{"formula": "KPuO2(NO3)3", "sg": "C2/c", "xc": "r2SCAN+U", "on-site magnetic moment m_Pu [μ_B]": 1.63}
{"formula": "PuNpLi2F8", "sg": "I-4, No. 82", "xc": "r²SCAN", "on-site magnetic moment m_Np [μ_B]": -3.49, "on-site magnetic moment m_Pu [μ_B]": 4.44}
{"formula": "Ni14MnW", "sg": "P4/mmm, No. 123", "xc": "r²SCAN", "on-site magnetic moment m_W [μ_B]": -0.07, "on-site magnetic moment m_Mn [μ_B]": 3.69}
{"formula": "Tc2Ra3O9", "sg": "R-3m, No. 166", "xc": "r²SCAN", "on-site magnetic moment m_Tc [μ_B]": 0.48}
{"formula": "Ir3NiY2Ge4", "sg": "P-4m2, No. 115", "xc": "r²SCAN", "on-site magnetic moment m_Ni [μ_B]": 0.40}
{"formula": "Cr2CaF12", "sg": "P-1, No. 2", "xc": "r2SCAN+U+rVV10", "on-site magnetic moment m_Cr [μ_B]": 0.84}
{"formula": "NpAg6Cl12", "sg": "R-3, No. 148", "xc": "r2SCAN+U", "on-site magnetic moment m_Np [μ_B]": 2.89}
{"formula": "RhMn3Ti4", "sg": "Pmmm, No. 47", "xc": "r²SCAN", "on-site magnetic moment m_Rh [μ_B]": 0.09}